Computed values

La3ScO6 (R3) by HSE -> E_f -3.57 eV atom⁻¹